Calculations on CoCu in P3̄m1, trigonal with r²SCAN yield a Drude plasma frequency of 5.37 eV, a root mean square (RMS) electron velocity on the Fermi surface of 4.47 ×10⁵ m/s, a bulk resistivity × electron mean free path of 8.83 ×10⁻¹⁶ Ω m², a minimum unscreened plasma frequency of 3.24 eV, a plasma frequency along the direction where it is highest of 6.16 eV and a product of bulk resistivity and mean free path (ρ0λ) along the optimal axis of 6.82 ×10⁻¹⁶ Ω m². Calculations on RhCuAg in P4/nmm with r²SCAN yield a Rh-4d N(EF) per eV per Rh atom of 1.26, a Cu-3d N(EF) per eV per Cu atom of 0.18 and an Ag-4d N(EF) per eV per Ag atom of 0.035.